Calculated properties

When BaZr(BO3)2 (R-3c) is calculated with DFT (r2SCAN), the ρ is 4.37 g/cm3, the decomposition energy (negative if stable) is -24 meV/atom and the cohesive energy Ec is 6.89 eV per atom.
When scheelite-type HfGeO4 (112) grown on hexagonal MoTe2 (0001) is calculated with r2SCAN+rVV10, the work of separation is 0.459 J/m², the minimum interfacial distance is 3.04 angstrom and the interfacial dipole energy is 0.432 eV.
Experiment gives CrO3 (Ama2) a formation enthalpy of -595 kJ/mol (298 K). When CrO3 (No. 40) is calculated with r2SCAN+rVV10, the formation energy is -1.66 eV per atom.
When cubic Laves phase ZrW2 (110) grown on trigonal Si3N4 (10-10) is calculated with r2SCAN+rVV10, the minimum interfacial distance is 1.96 angstrom and the interfacial dipole energy is -0.414 eV.
We ran r2SCAN+rVV10 with HSE06 band edges on β-KBiS2 (10-14) covered by cubic GaAs (110) and found that its valence band offset of GaAs with respect to KBiS2 is 1.48 eV and its conduction band offset of GaAs with respect to KBiS2 is 1.10 eV.
When orthorhombic BaI2 (001) grown on tetragonal CuGaSe2 (101) is calculated with r2SCAN+rVV10, the work of separation is 0.309 J/m², the minimum interfacial distance is 2.60 angstrom and the interfacial dipole energy is -0.738 eV.
We ran r2SCAN+rVV10 on tetragonal NbO2 (100) grown on hexagonal WSe2 (0001) and found that its work of separation is 0.310 J/m², its minimum interfacial distance is 3.00 angstrom and its interfacial dipole energy is -0.0557 eV.
When α-Ta (110) grown on orthorhombic ZrGeTe4 (010) is calculated with r2SCAN+rVV10, the minimum interfacial distance is 2.73 angstrom and the interfacial dipole energy is 0.683 eV.
When tetragonal Ta4N5 (001) grown on rhombohedral B (01-12) is calculated with r2SCAN+rVV10 (remark: this method failed a lab check: work of separation), the work of separation is 2.75 J/m².
We ran r2SCAN+rVV10 on enargite Cu3AsS4 (010) grown on tetragonal XeF2 (110) and found that its work of separation is 0.231 J/m², its minimum interfacial distance is 2.19 angstrom and its interfacial dipole energy is 0.204 eV.
When ε-TaN-type TaN (11−20) covered by Cu (001) is calculated with r2SCAN+rVV10, the work of separation is 2.08 J/m², the min(W_sep, 2γ_metal) is 2.08 J/m², the contact angle (CA) is 88.2 degrees and the interfacial separation is 1.88 angstrom.
When orthorhombic Ni3B (010) grown on hexagonal BeO (10-10) is calculated with r2SCAN+rVV10, the minimum interfacial distance is 1.93 angstrom and the interfacial dipole energy is 0.600 eV.